underdense amorphous InGaZnO4 of density 4.75 g/cm³, Zn atom (bonded to 4 O; 3.42 Å from the defect) at interstitial H (charge +1; as a hydroxyl; nearest metals Zn at 2.5 Å, Ga at 2.6 Å, Zn at 2.6 Å, In at 2.6 Å and In at 2.8 Å) by DFT-r2SCAN (remark: not checked against measurements; a learned potential made the glass; without the cell's charged background, about 0.2 eV higher per unit of positive charge; with the core hole its sign may differ) -> initial-state Zn 1s binding-energy shift (relative to its element's mean in the defect-free film) 0.24 eV, initial-state Zn 1s binding-energy shift (relative to the same atom without the defect) 0.25 eV